{"formula": "Si(001)-(2×1), bare except at the reaction site", "case": "reaction PH* → P* + H* (decomposition of an adsorbed fragment; the group's H moves to a surface Si atom that is bonded to its site) bridging neighbouring atoms of two dimers in one row (Si and Si), 2.36 nm² surface cell", "xc": "r2SCAN+rVV10", "remark": "other bonds change too; the surface rearranged as it relaxed", "ΔZPE of the activation barrier, relative to the path's initial state [eV]": -0.09}
{"formula": "α-cristobalite SiO2 cut along the (101) plane and hydroxylated to 4.9 Q³ Si–OH groups per nm²", "case": "etch step (*O)3Si(OCH3) + H2O(g) → (*O)3Si(OH) + CH3OH(g) (H2O replacing OCH3), 1.63 nm² surface cell", "xc": "r2SCAN+rVV10", "ΔE_ZPE, adsorbed reactant to TS [eV]": -0.08, "ZPE correction to the transition-state energy relative to the separated reactants [eV]": 0.04, "zero-point energy correction to the adsorption energy prior to reaction [eV]": 0.12, "zero-point contribution to ΔE_rxn from separated reactants to separated products [eV]": 0.05}